Simulation summary

Hf$_{9}$Pd$_{4}$Au in P4/mmm by r²SCAN -> ΔE$_{f}$ -0.51 eV per atom